Computed values

orthorhombic Ca2Se3Te3Zr2 in No. 38 by DFT (PBE) → ΔH_f -1.20 eV atom⁻¹
trigonal Cd2Te3Zn in No. 156, biaxially strained by -1.2% in the (0001) plane by bond-order (force field) → strain energy 2.362 meV per atom, mean in-plane normal stress in the tension-positive convention -1.052 GPa
Au5Al in R32 by DFT (PBEsol) → mass density 16.82 g/cc, average nearest-neighbor distance 2.852 angstrom, lattice parameter along the a axis 4.953 angstrom, cell parameter along the c axis 14.10 angstrom, average distance from the Al site to its 12 nearest neighbors 2.863 angstrom
trigonal HfSe3TeZr in No. 156, biaxially strained by -1% in the (0001) plane by rev-vdW-DF2 → DOS within ~0.2 eV of E_F 0.211 states/eV per atom